Computed values

| formula | space group | functional | pressure coefficient of the band gap dE_g/dP [meV/GPa] | calculated volume deformation potential of the band gap a_V [eV] | calculated derivative of the smallest direct gap with respect to ln V [eV] | bulk modulus of elasticity [GPa] |
|---|---|---|---|---|---|---|
| AgIrTe2 | R-3m | r2SCAN+rVV10 | -28.0 | 2.11 | 0.65 | 75.5 |